Calculated properties

rev-vdW-DF2//r2SCAN+rVV10 predicts that the reaction aniline → NHPh* + H* (by N-H scission, opening one of the surface's Si-N bonds) on amorphous Si3N4 with 4.3 NH2 and 4.3 NH per nm² (1.16 nm² cell) (remark: r2SCAN+rVV10 missed its lab check on barriers; its edge-sharing tetrahedra may be unusually reactive; one patch of a glass that a learned potential made; the adsorbed and transition states count from slightly different forms of the surface; the slab has a lower form) has an activation barrier from the adsorbed state of 1.53 eV.
HSE06-D3(BJ)//r2SCAN+rVV10 predicts that the etch step (*Si)2(*SiH)SiH + HBr(g) → (*Si)2SiHBr + *SiH2 (HBr breaking the Si-Si dimer bond) on Si(100)-(2×1), with one H on each dimer atom (1.18 nm² cell) (remark: r2SCAN+rVV10 missed its lab check on barriers) has an activation energy from the adsorbed state of 1.21 eV, a ΔETS (relative to the separated reactants) of 1.02 eV, a reverse activation barrier, Ea,rev of 2.04 eV and an overall energy barrier (largest energy rise from any state to any later state) of 1.21 eV.
RPBE//r2SCAN+rVV10 gives the reaction SiH2* → SiH* + H* (decomposition of an adsorbed fragment; the group's H moves to a surface Ge atom that is bonded to its site) bridging neighbouring atoms of two dimers in one row (Si and Si) on otherwise clean Si0.5Ge0.5(001)-2×1, strained to the lattice of Si (−2.0%) (2.36 nm² cell) (remark: r2SCAN+rVV10 missed its lab check on barriers; one random arrangement of the alloy; the reference surface relaxed to a lower form) an activation energy of 1.17 eV and a barrier for the reverse reaction of 0.61 eV.
r2SCAN+rVV10 gives the reaction Al-O + H2S → Al-SH + H-O of one molecule with one Al-O bond in Al2O3 in the amorphous state (for the bond with the lowest-energy transition state found) (remark: barely checked against measurements; a learned potential made the glass; probably about 0.2 eV too low, to judge by coupled cluster on molecules; the search is unsure in glasses with a metal; the molecule may have easier ways to react; the attacked bond doesn't fully break; a higher saddle may lie on the way) an Ea (from the molecule's lowest state next to the bond) of 0.32 eV.